NbTi2Ru3 [#123] was studied in PET-OMAD-S (machine-learned potential), where its bulk modulus K equals 217 GPa.

ZrVRu2 [#225] was studied in MACE-MPA-0 (machine-learned potential), where its bulk modulus K equals 171 GPa.

Within rVV10+U, Pb2ZnO2BrCl [Cm] is found to have a bulk modulus K of 42 GPa.

Within PBEsol, CuCdAlSe3 [#8] is found to have a bulk modulus K of 64 GPa.

Within PBEsol, Mg4NbS5 [#87] is found to have a bulk modulus K of 89 GPa.

Within PET-OMat-S (machine-learned potential), MgZn3Se4 [P3m1] is found to have a bulk modulus K of 52 GPa.

Within rev-vdW-DF2, Te2As2S [#166] is found to have a bulk modulus K of 38 GPa.

Within HSE06, TiAuZnSi [#47] is found to have a bulk modulus K of 138 GPa.

FePtCoNi5 [#123] was studied in PBEsol, where its bulk modulus K equals 230 GPa.

Sr4S2BrCl3 [#8] was studied in PBEsol, where its bulk modulus K equals 15 GPa.

BaAg2HfS4 [I222] was studied in PBEsol, where its bulk modulus K equals 41 GPa.

Within PBEsol, HfZr3Ga2 [#42] is found to have a bulk modulus K of 118 GPa.

NbSn2PtSe8 [#10] was studied in rVV10, where its bulk modulus K equals 37 GPa.

Mg3Zr2TiPd6 [#71] was studied in PET-MAD-S 1.6 (machine-learned potential), where its bulk modulus K equals 112 GPa.

Na2YInI6 [R3] was studied in PET-OMat-S (machine-learned potential), where its bulk modulus K equals 12 GPa.

ScBiS2 [#15] was studied in MACE-MPA-0 (machine-learned potential), where its bulk modulus K equals 57 GPa.